Computed values

With r2SCAN, we obtain for an O atom (neighbours Zn at 1.84 Å (which has 4 O), Zn at 1.98 Å (4 O), Zn at 2.05 Å (5 O), In at 2.16 Å (6 O)) in a-In-Zn-O (cation ratio In:Zn = 1:5) (defect-free, quenched sample 3) (remark: not checked against measurements; a learned potential made the glass) an initial-state O 1s core-level binding energy shift relative to the O average in the defect-free film of -0.72 eV.